DFT (r2SCAN) gives LaAgInGa2 (space group #5) a mean atomic volume of 22.2 Å³/atom.